{"compound": "gaseous Mg(NHMe)2", "system": "name: bis(methylamido)magnesium", "method": "ωB97M-V//ωB97X-D3(BJ)", "weight of Mg-centered 3s orbitals in the relaxed anion's excess-electron orbital [%]": 50, "weight of N-centered 2s orbitals in the relaxed anion's excess-electron orbital [%]": 6, "weight of N-centered 2p orbitals in the relaxed anion's excess-electron orbital [%]": 4, "contribution from outside the free atoms' occupied shells to the extra electron's orbital in the optimised anion [%]": 37, "r_rms (added-electron orbital, anion at its optimized geometry) [Å]": 2.8}
{"compound": "gaseous Mg(O2CH)", "system": "name: (formato)magnesium", "method": "ωB97M-V//ωB97X-D3(BJ)", "weight of Mg-centered 3s orbitals in the relaxed anion's excess-electron orbital [%]": 79, "weight of O-centered 2p orbitals in the relaxed anion's excess-electron orbital [%]": 6, "contribution from outside the free atoms' occupied shells to the extra electron's orbital in the optimised anion [%]": 12, "r_rms (added-electron orbital, anion at its optimized geometry) [Å]": 2.3}